Simulation summary

PET-MAD-S 1.6 (machine-learned potential) gives TaNbWMo in Cmmm, #65 a volume of 16.9 Å³ per atom. AM05 predicts that Zn substituting for Tl (3-fold site) in LaTl2P2S7 in C2/m (12.5% Zn) has a calculated widest gap near the Fermi level of 1.723 eV and a calculated gap between filled and empty levels of 0.000 eV. PBEsol gives O-site P in BaIn$_2$O$_4$ in I4$_1$/amd, #141 (1 out of 16) a substitution energy of 4.72 eV. r²SCAN gives VPd$_2$NiGe$_2$(100) surface in P2$_1$/m, #11 (12.4 Å thin film) a surface energy of 0.98 J/m². vdW-DF-cx predicts that Mo-site W in TaMoS$_3$Te in P2/m, #10 (1 out of 4) has a density of states within about 0.4 eV of the Fermi level of 0.474 states/eV per atom. HLE16 predicts that Y$_4$AlGa$_3$O$_{12}$ in P-1, #2 (remark: doubtful) has a hole mass (harmonic mean over directions) of 1.402 m_e. LDA predicts that Cu3Au-type Mn$_3$Sb(111) surface (8.7 Å thin film) has a magnetic moment of 2.05 μB per atom. PBEsol predicts that Y$_2$Ga$_2$S in C2/m, #12 has a volume of 20.4 Å³ per atom.